Calculated properties

B1 Pt3 Tc1 in P3̄m1, compare: mixture | BEEF-vdW | formation energy calculated with the BEEF-vdW functional: -0.170 eV atom⁻¹ | BEEF-vdW ensemble standard deviation of the formation energy: 0.031 eV atom⁻¹ | ensemble spread of the energy of decomposition into competing phases: 44 meV/atom | proportion of ensemble members predicting it to be more stable than the competing-phase mixture: 12 %
Ba2MgTeO6 in Fm-3m, compare: unasked | BEEF-vdW | formation energy calculated with the BEEF-vdW functional: -2.320 eV atom⁻¹ | BEEF-vdW ensemble standard deviation of the formation energy: 0.248 eV atom⁻¹